* the reaction Ni(dmap)2* → Ni(dmap)* + dmap* on Ni/Si-terminated NiSi(111) precovered with 3.9 I per nm², 1.54 nm² cell, dmap: 1-dimethylamino-2-propoxide: rev-vdW-DF2 breaking Ni-O bond distance at the TS 2.88 Å, magnitude of the TS imaginary frequency with the slab atoms held fixed 82 cm⁻¹, net QTAIM charge on the adsorbate in the transition state -1.70 e, zero-point energy contribution to the forward activation barrier -0.01 eV